Simulation summary

Formula; Case; Theory; Remark; Stable charge across the gap of monolayer WSe2 [e]
an O dangling bond (backed by one Hf) with F in place of the O near the interface of amorphous HfO2 on monolayer WSe2; 1.3 Å into the amorphous HfO2 from interface 1; r2SCAN+rVV10; "one site in one model; shallow levels aren't counted"; 0.00